| compound | case | method | remark | result |
|---|---|---|---|---|
| an extra F atom in amorphous Ti35Si22N43 | in one cell, at the most stable site, with nearby atoms Ti 2.02, Ti 2.02, N 2.59 Å away, without zero-point energy | PBEsol on rescaled r²SCAN geometries | not checked against measurements; a learned potential made the glass | lowest site solution energy per atom referenced to gaseous F₂ -4.01 eV |
| an extra O atom in amorphous TiSi | mean over cells, without zero-point energy | PBEsol on rescaled r²SCAN geometries | not checked against measurements; a site's energy may be too low, if the glass itself settled; a most stable site has a host atom moved to another place, and a lower one may have been missed; a learned potential made the glass | energy of solution per solute atom at the most favorable site with respect to gas-phase triplet O₂ -3.93 eV |
| an extra Cl atom in amorphous Ta36Si14N50 | in one cell, at the most stable site, with nearby atoms Ta 2.62, Ta 2.82, Si 2.86, N 2.87, N 2.89, N 2.90, Ta 2.95, Ta 2.97, Ta 3.25 Å away, without zero-point energy | RPBE on rescaled r²SCAN geometries | not checked against measurements; a most stable site has a host atom moved to another place, and a lower one may have been missed; a learned potential made the glass | lowest site solution energy per atom referenced to gaseous Cl₂ -0.15 eV |
| one fluorine atom introduced into the amorphous Ta₄N₅ structure | one simulated sample, most stable site, local environment of Ta at 2.09, 2.25 and 2.40 Å, neglecting zero-point motion | r²SCAN | not checked against measurements; a most stable site has a host atom moved to another place, and a lower one may have been missed; a learned potential made the glass | lowest site solution energy per atom referenced to gaseous F₂ -4.73 eV |